Q: What does r²SCAN on r²SCAN+rVV10 geometries give for a surface Zr atom (bonded to 6 O, and to N of the adsorbate; 0.8 Å below the adsorbate-free surface's top heavy atom) beside intact adsorbed SiMe2(NMe2)2 on bare monoclinic ZrO2(-111) (coverage 0.75 per nm²)?
A: The Bader charge of Zr (ground state) is 2.64 e and the Bader charge of Zr (with the core hole, counting its charge) is 2.68 e.